First-principles data

formula; symmetry; theory; ΔHf [eV per atom]
Pr3Pt2; #148; r2SCAN meta-GGA; -1.0
KPbBiBr6; #163; r2SCAN+rVV10; -1.1
Ba2InTeS5; #36; r2SCAN+rVV10; -1.3
Mg2CuZn; #63; r2SCAN meta-GGA; -0.1